Task: estimate the GGA-PBEsol result for a (110) slab of tetragonal Zr2CN in P4/mmm, No. 123 (11.6 Å thick film) (remark: doubtful: it includes the strain energy of another functional's geometry).
Answer: E_surf 1.68 J m-2